Simulation summary

| Crystal | Symmetry | System | Method | Remark | Result |
|---|---|---|---|---|---|
| AsSbSe₃ | Pnma, no. 62 | (001)-oriented surface, slab: large | the study of adsorption in HSE06+D4 (starting from r2SCAN+rVV10's structures) | - | E_ads of CO (HSE06+D4) -0.20 eV |
| ZrCu2Zn | Fm-3m | (110) surface | the study of adsorption in HSE06+D4 (starting from r2SCAN's structures) | - | E_ads of CO (HSE06+D4) -2.67 eV |
| AuBr₄Tl | C2/c, no. 15 | (111)-oriented surface | the study of adsorption in HSE06+D4 (starting from r2SCAN+rVV10's structures) | - | E_ads of CO (HSE06+D4) -0.21 eV |
| CdZn2Te3 | Cc | (010) surface | the study of adsorption in HSE06+D4 (starting from r2SCAN+rVV10's structures) | - | E_ads of CO (HSE06+D4) -0.33 eV |
| Ba2MnGe2O7 | P-421m | (101) surface | the study of adsorption in HSE06+D4 (starting from r2SCAN's structures) | - | E_ads of CO (HSE06+D4) -0.49 eV; E_ads of H₂O (HSE06+D4) -1.12 eV; CO adsorption energy minus H₂O adsorption energy using HSE06 with Grimme's D4 dispersion correction 0.62 eV |
| B2 ScRh | Pm-3m | (110) surface, slab: large | the study of adsorption in HSE06+D4 (starting from r2SCAN's structures) | - | E_ads of CO (HSE06+D4) -2.29 eV |
| AgMgGaTe3 | Cm | (010) surface | the study of adsorption in HSE06+D4 (starting from r2SCAN+rVV10's structures) | - | E_ads of CO (HSE06+D4) -0.52 eV |
| TiTaB3 | Cmcm | (131) surface | the study of adsorption in HSE06+D4 (starting from r2SCAN's structures) | - | E_ads of CO (HSE06+D4) -2.27 eV |
| Bi₃O₂S₃ | I4/mmm, no. 139 | (001)-oriented surface | the study of adsorption in HSE06+D4 (starting from r2SCAN+rVV10's structures) | - | E_ads of CO (HSE06+D4) -0.17 eV |
| KSbSe2 | P-1 | (010) surface | the study of adsorption in HSE06+D4 (starting from r2SCAN+rVV10's structures) | - | E_ads of CO (HSE06+D4) -0.13 eV |
| ordered GaAs₀.₂₅P₀.₇₅ | P-43m, no. 215 | (100)-oriented surface | the study of adsorption in HSE06+D4 (starting from r2SCAN's structures) | - | E_ads of CO (HSE06+D4) -0.44 eV |
| delafossite AgLuO₂ | R-3m, no. 166 | (01-12)-oriented surface | the study of adsorption in HSE06+D4 (starting from r2SCAN's structures) | - | E_ads of CO (HSE06+D4) -0.41 eV |
| Ag2HgGeTeS3 | Cm | (010) surface | the study of adsorption in HSE06+D4 (starting from r2SCAN's structures) | - | E_ads of CO (HSE06+D4) -0.43 eV |
| W7MoSe16 | P-6m2 | (0001) surface | the study of adsorption in HSE06+D4 (starting from r2SCAN+rVV10's structures) | on one of two sides that nearly tie | E_ads of CO (HSE06+D4) -0.13 eV |
| ordered Ba₀.₅Sr₀.₅TiO₃ | I4mm, no. 107 | (100)-oriented surface | the study of adsorption in HSE06+D4 (starting from r2SCAN's structures) | - | E_ads of CO (HSE06+D4) -0.45 eV |
| GaNaTe₂ | I4/mcm, no. 140 | (110)-oriented surface | the study of adsorption in HSE06+D4 (starting from r2SCAN+rVV10's structures) | - | E_ads of CO (HSE06+D4) -0.22 eV |
| Sn5Se6 | R-3m | (0001) surface, slab: large | the study of adsorption in HSE06+D4 (starting from r2SCAN+rVV10's structures) | - | E_ads of CO (HSE06+D4) -0.09 eV |
| ordered Ta₀.₅Nb₀.₅O₂ | C2/m, no. 12 | (001)-oriented surface | the study of adsorption in HSE06+D4 (starting from r2SCAN's structures) | - | E_ads of CO (HSE06+D4) -1.03 eV |
| PS₄Y | I4₁/acd, no. 142 | (101)-oriented surface | the study of adsorption in HSE06+D4 (starting from r2SCAN+rVV10's structures) | - | E_ads of CO (HSE06+D4) -0.60 eV |
| GaRbTe₂ | I4/mcm, no. 140 | (110)-oriented surface | the study of adsorption in HSE06+D4 (starting from r2SCAN's structures) | - | E_ads of CO (HSE06+D4) -0.31 eV |
| HgSb4Te7 | P-3m1 | (0001) surface | the study of adsorption in HSE06+D4 (starting from r2SCAN+D4's structures) | on one of two sides that nearly tie | E_ads of CO (HSE06+D4) -0.10 eV |
| AgBHg₂S₄ | Pmn2₁, no. 31 | (010)-oriented surface | the study of adsorption in HSE06+D4 (starting from r2SCAN's structures) | - | E_ads of CO (HSE06+D4) -0.23 eV |
| Cs2MnCl4 | I4/mmm | (001) surface | the study of adsorption in HSE06+D4 (starting from r2SCAN's structures) | - | E_ads of CO (HSE06+D4) -0.14 eV |
| Cl₆K₃Mo | P2₁/c, no. 14 | (11-1)-oriented surface | the study of adsorption in HSE06+D4 (starting from r2SCAN's structures) | - | E_ads of CO (HSE06+D4) -0.22 eV |
| AlSb | F-43m | (110) surface | the study of adsorption in HSE06+D4 (starting from r2SCAN+rVV10's structures) | - | E_ads of CO (HSE06+D4) -0.71 eV |
| AgBaTbTe₃ | Cmcm, no. 63 | (130)-oriented surface | the study of adsorption in HSE06+D4 (starting from r2SCAN's structures) | - | E_ads of CO (HSE06+D4) -0.63 eV |
| Cs3GeSe3 | C2/c | (100) surface | the study of adsorption in HSE06+D4 (starting from r2SCAN+rVV10's structures) | - | E_ads of CO (HSE06+D4) -0.33 eV |
| pyrite-type Se₂Zn | - | (100)-oriented surface, slab: large | the study of adsorption in HSE06+D4 (starting from r2SCAN's structures) | - | E_ads of CO (HSE06+D4) -0.29 eV |
| GeHfTe₃ | Pnma, no. 62 | (001)-oriented surface | the study of adsorption in HSE06+D4 (starting from r2SCAN+rVV10's structures) | - | E_ads of CO (HSE06+D4) -0.20 eV |
| Cs2PbNb6Cl18 | R-3 | (01-12) surface | the study of adsorption in HSE06+D4 (starting from r2SCAN+rVV10's structures) | - | E_ads of CO (HSE06+D4) -0.25 eV |
| Zr6CN5 | C2/m | (131) surface | the study of adsorption in HSE06+D4 (starting from r2SCAN's structures) | - | E_ads of CO (HSE06+D4) -1.09 eV |
| GdNaO₂ | I4₁/amd, no. 141 | (100)-oriented surface | the study of adsorption in HSE06+D4 (starting from r2SCAN's structures) | - | E_ads of CO (HSE06+D4) -0.76 eV |